Simulation summary

DFT (PBEsol) predicts that Co substituting for Fe in tetragonal BaFe2As2 [I4/mmm] (10% Co) has a DOS within ~0.4 eV of E_F of 0.754 states/eV per atom.